First-principles data

With HISS, we obtain for a neutral missing Rh atom (VRh) (site 3 of 3) in Rh<sub>4</sub>Sb<sub>3</sub>Sr<sub>2</sub>Y [P-4m2, tetragonal] (simulation box of 30 atoms) a density of states within about 0.4 eV of the Fermi level of 0.461 states/eV per atom. Calculations on Li replacing Cu (LiCu) in Ca<sub>4</sub>Cu [P-1, triclinic] (1 out of 6) with r2SCAN yield a substitution energy of 0.34 eV. Calculations on a RhSc<sub>3</sub>(010) slab [Pnma, orthorhombic] (d<sub>slab</sub> = 4.2 Å) with r²SCAN+SOC yield a density of states within about 0.2 eV of the Fermi level of 0.800 states/eV per atom. With r2SCAN, we obtain for Se replacing S (Se<sub>S</sub>) (site 2 of 8) in Mo<sub>2</sub>S<sub>8</sub>TiV [P3m1, trigonal] (1 out of 24) a density of states within about 0.4 eV of the Fermi level of 0.193 states/eV per atom, a spin polarisation near the Fermi level of -20.77 %, a net spin moment of the cell of 2.898 μB and a largest spin moment on one atom of 0.988 μB. Calculations on Ba2Sr2SiGe [P-4m2] with PBEsol+D3(BJ) (remark: doubtful: it includes the strain energy of another functional's geometry) yield an energy of mixing from BaSrSi and BaSrGe in the F-43m structure of 0.081 meV/atom. Calculations on AsBa<sub>2</sub>GePd<sub>6</sub> [R-3m, rhombohedral] with SevenNet-0 (machine-learned potential) yield a volume of 22.5 Å³/atom. Calculations on a C<sub>3</sub>Ti<sub>2</sub>V(100) slab [I4/mmm, tetragonal] (d<sub>slab</sub> = 9.0 Å) with PBEsol yield a calculated band gap of 0.00 eV. With r2SCAN, we obtain for Cd replacing Ag (CdAg) in AgAlHg<sub>2</sub>S<sub>4</sub> [I-42m, tetragonal] (1 out of 5) a lattice constant a of 5.838 Å, a lattice constant c of 11.19 Å, a mean distance from the doped site to its 4 nearest neighbours of 2.575 Å and a change in volume per atom of 1.282 %.